SevenNet-0+D3(BJ) (machine-learned potential) run on InAl3Ga3P4Sb3 (Cm) (remark: without LO-TO splitting) finished: ω_max(Γ) = 419 cm-1
PBEsol run on perovskite potassium zinc fluoride (Pm-3m), +3% biaxial strain parallel to (001) finished: energy relative to the unstrained structure = 8.897 meV/atom, half-trace of the in-plane stress tensor (compression negative) = 3.834 GPa
PBEsol run on AuAsTe4 (C2/m) finished: density of states N(E) averaged over approximately EF ± 0.2 eV = 0.482 states/eV per atom, modulus of rigidity (Hill average) = 23.82 GPa, VRH Young's modulus = 64.26 GPa, polycrystalline Poisson's ratio ν (Hill average) = 0.349, polycrystalline longitudinal elastic wave velocity vl = 3.514 km s⁻¹, polycrystalline shear wave velocity = 1.694 km s⁻¹
PBEsol run on Al2BAs3 (I-4m2) finished: atomic volume = 19.6 Å³/atom